Calculated properties

At the PBEsol+SOC level, tetragonal FeCo3S4 [I-42m] (remark: doubtful: it includes the strain energy of another functional's geometry) shows a ΔE_mix vs. P4/nmm FeS and P4/nmm CoS of 45.26 meV per atom.